Computed values

## monoclinic W2V2S5Te3 [Pm, #6], under biaxial strain of -2.25% in the (100) plane, other dimensions fixed
LDA results
DOS near E$_{F}$ (about ±0.4 eV): 0.558 states/eV per atom

## Ga$_{4}$Ag$_{3}$PdSrBa [I2$_{1}$2$_{1}$2$_{1}$], ε_[001] = +4.5%, uniaxial
HSE results
DOS near E$_{F}$ (about ±0.4 eV): 0.457 states/eV per atom
energy difference ΔE with respect to the unstrained lattice: 1.578 meV atom⁻¹
uniaxial stress (tension positive): 0.284 GPa

## NiNb$_{3}$O$_{8}$ [Cm]
LDA results
DOS near E$_{F}$ (about ±0.4 eV): 0.311 states/eV per atom
near-E$_{F}$ spin polarization: -49.08 %
max. atomic spin moment m$_{s}$: 1.410 μB

## GaCu$_{2}$AgS$_{4}$ [Pmn2$_{1}$], ε_[001] = -1%, uniaxial
r2SCAN-L results
DOS near E$_{F}$ (about ±0.4 eV): 0.698 states/eV per atom

## AlNi$_{6}$Mo$_{5}$ [Immm]
HSE03 results
DOS near E$_{F}$ (about ±0.4 eV): 0.719 states/eV per atom

## In$_{4}$Fe$_{3}$ [C2/m]
SCAN+rVV10 results
DOS near E$_{F}$ (about ±0.4 eV): 0.572 states/eV per atom
max. atomic spin moment m$_{s}$: 2.556 μB

## Co$_{9}$FeIn$_{2}$N$_{3}$ [P$\bar{3}$m1]
revTPSS results
DOS near E$_{F}$ (about ±0.4 eV): 0.641 states/eV per atom
near-E$_{F}$ spin polarization: -53.38 %
max. atomic spin moment m$_{s}$: 3.158 μB

## Bi$_{2}$HgAgSr$_{2}$ [P3m1]
HSE results
DOS near E$_{F}$ (about ±0.4 eV): 0.178 states/eV per atom

## ScSrS$_{2}$ [P4/mmm]
GGA-PBEsol results
DOS near E$_{F}$ (about ±0.4 eV): 0.442 states/eV per atom
total energy with respect to the R$\bar{3}$m-ordered phase: 159.5 meV atom⁻¹

## In$_{4}$Cu$_{3}$Ni$_{5}$ [P3m1], under an applied pressure of 12 GPa
r²SCAN results
DOS near E$_{F}$ (about ±0.4 eV): 0.486 states/eV per atom

## ordered Cu$_{2}$Zn$_{0.5}$Cd$_{0.5}$AlTe$_{4}$ [Amm2]
GGA-PBEsol results
DOS near E$_{F}$ (about ±0.4 eV): 0.448 states/eV per atom

## Al$_{6}$CuNi$_{2}$Pt$_{3}$ [Cmmm]
AM05 results
DOS near E$_{F}$ (about ±0.4 eV): 0.349 states/eV per atom